DFT results

With r2SCAN (VASP, relaxed), we obtain for B_Si at the a-Ti<sub>0.50</sub>Si<sub>0.50</sub>/Si contact (plane 3, site 2, 4 Si neighbours, sample 10) an E<sub>seg</sub> relative to the bulk of -0.3 eV, an electron Schottky barrier shift Δφ<sub>Bn</sub> of 0.580 eV and a V<sub>doped</sub> − V<sub>undoped</sub> of -9.72 Å^3.